Calculated properties

Formula, Case, Method, Remark, "Solution energy at the most stable site (per atom, from α-rhombohedral B) [eV]"
single B atom inserted into amorphous Al60Ti40, "in one cell, at the most stable site, with nearby atoms Al 2.19, Al 2.23, Ti 2.31, Ti 2.32, Al 2.37, Ti 2.38, Ti 2.60 Å away, without zero-point energy", RPBE on rescaled r²SCAN geometries, not checked against measurements; a learned potential made the glass, -0.76